Calculated properties

According to ωB97M-V//ωB97X-D3(BJ), gaseous Zr(iPr)Cl3 (name: trichloro(isopropyl)zirconium) has a ΔE for cation relaxation from the neutral equilibrium structure of -0.77 eV and an E(anion, optimized) − E(anion, neutral geometry) of -0.54 eV.
According to ωB97X-D3(BJ), the gas-phase reaction Si(OCH3)3(CH2CH2CH3) + cyclo[OSiH2OSiH2OSiH2OSiH2] → Si(OCH3)2(CH2CH2CH3)(OSiH2OSiH2OSiH2OSiH2OCH3) (second reactant: a molecular model of a siloxane ring of four Si; surface modeled: silica) has a change in entropy from reactants to products at 298 K and 1 bar of -188.4 J/(mol K) and a ΔZPE of reaction of 4.4 kJ/mol.
According to HSE06 on r2SCAN+rVV10 geometries, polar orthorhombic (Pca21) Hf₀.₅Zr₀.₅O₂ with La on 6.25% of the cation sites and compensating vacancies on 1.56% of the O sites ((111)-oriented film at +2% epitaxial strain, biaxial, one Hf₁₅Zr₁₅La₂O₆₃ special quasirandom structure, uniform switching through the t-phase) (remark: the tetragonal structure is distorted) has a theoretical energy band gap (at the transition state) of 4.88 eV.
At the r2SCAN+rVV10 level, the etch step HF(g) → F (on 1 Ga) + H (on 1 As) (HF splitting its H-F bond, starting over Ga and As) on bare (110) surface of GaAs (simulation cell of 1.35 nm²) (remark: charges from the smooth valence density) shows a net Bader charge on the Ga atom involved in the reaction at the transition state of 0.94 e, a net Bader charge on the As atom involved in the reaction at the transition state of -0.61 e, a net Bader charge on the F atom involved in the reaction at the transition state of -0.73 e and a net Bader charge on the H atom involved in the reaction at the transition state of 0.31 e.
At the r²SCAN level, wurtzite GaN with Yb on 8.33% of the cation sites (stress-free, one quasi-random Ga44Yb4N48 cell, uniform polarization reversal through the layered hexagonal structure) (remark: not checked against measurements) shows a switching barrier Eb of 422.3 meV per formula unit, a relative energy of the reversed state (initial state = 0, dopants not redistributed) of 0.2 meV per formula unit and a ferroelectric polarization Ps along c, half of the total reversal 2P_s of 127.7 μC/cm².
According to transition-state theory on rev-vdW-DF2//r2SCAN+rVV10, bis(ethylcyclopentadienyl)ruthenium adsorbed on a full inhibitor layer of pivalic acid (bound by tBuCOOH → C5H9O2* + ½ H2; 3.9 per nm²) on bare TiN(100) (1.78 nm² cell, gas at 10 Pa) (remark: not checked against measurements; its electronic state is in doubt; the reference layer relaxed to a lower form; with estimated vibrations) has a log10 of the equilibrium fractional coverage of the molecular (non-dissociated) precursor state at 250 °C, ignoring its reactions of -10.6.
At the LAK on r2SCAN+rVV10 geometries level, hexagonal 2H-MoSe₂ (P63/mmc) with Mo sites 2% occupied by Ta (3.2×10²⁰ dopants/cm³) (bulk layered compound, periodic impurities in the neutral charge state, lattice vectors from r2SCAN+rVV10 before doping, SOC off) (remark: not checked against measurements) shows a band velocity at EF normalised to the undoped value after correction for band folding by the dopant array of 0.96, a Bloch spectral weight of the unfolded band at the Fermi level EF of 81 %, a fraction of the band's weight on tantalum at the Fermi surface of 3.8 % and a contribution of the replaced host atom to the band at the Fermi surface before doping of 1.4 %.
At the HSE06 level, a-Al₂O₃/a-InGa₃Zn₂O₈ interface with a nearby oxygen vacancy (layer: amorphous InGa₃Zn₂O₈, distance from interface 2: 6.5 Å, bonded atoms: 1 Ga + 2 In + 1 Zn) (remark: one site in one model; the glass itself may hold the carrier; a nearby site is lower; a lower state of another sort isn't counted; not converged with the cell's size; a lower structure may be missing; this method missed its lab check) shows a thermodynamic transition level ε(+2/0) relative to the valence band maximum of amorphous InGa₃Zn₂O₈ of 2.75 eV, a trap level (+2/0) below EC of a-InGa₃Zn₂O₈ of 0.11 eV, a thermodynamic transition level ε(+2/0) relative to the valence band maximum of amorphous Al₂O₃ of 2.34 eV and a trap level (+2/0) below EC of a-Al₂O₃ of 3.10 eV.